Calculated properties

Within r2SCAN+rVV10, ordered PtSnTe0.75S0.25 (R3) is found to have a bulk modulus of 114 GPa.
BiLiO3 (Pccn) was studied in r²SCAN, where its electronic permittivity by r2SCAN equals 5.57.
Zn3Ba5O(001) surface (P4/mmm) was studied in r²SCAN, where its adsorption energy of whole NH3 in r2SCAN equals -0.56 eV.
Within GGA-PBEsol, W4VGe2Si(100) surface (I4/mcm) is found to have a work function of 4.39 eV.
InCdBr3 (Pnma) was studied in r2SCAN+rVV10, where its volume equals 30.0 Å³ per atom.
Within r²SCAN, D8m Mo5Si3(001) surface (slab: large) is found to have an adsorption energy of O by r2SCAN of -1.45 eV.
Tc2V3(118) surface (I4/mmm) was studied in r²SCAN, where its surface energy equals 3.43 J/m².
Within HSE, Mo2ZrO8 (C2/c) is found to have a theoretical band gap of 4.35 eV.